Simulation summary

[PBEsol] LiMgPtSb (space group F-43m, No. 216): volume = 16.8 Å³ per atom